First-principles data

As vacancy close to the interface between Al2O3 and the As-terminated GaAs(001) surface, 0.7 Å into the GaAs from interface 1, the upper As-terminated (001) face of GaAs against Al2O3, site bonded to 2 Al + 2 Ga by HSE06 (remark: one site in one model; includes a wider rearrangement of the stack; the defect moves or rebonds away from this site; this method missed its lab check; includes rebonding) => vertical level above valence band of GaAs (charge 0 to -1) 0.74 eV, relaxation energy after the vertical transition (charge 0 to -1) 0.36 eV, vertical level above valence band of GaAs (charge -1 to 0) 0.06 eV, relaxation energy after the vertical transition (charge -1 to 0) 0.32 eV, mass-weighted displacement ΔQ between the charge states (0/-1) 5.2 amu^½ Å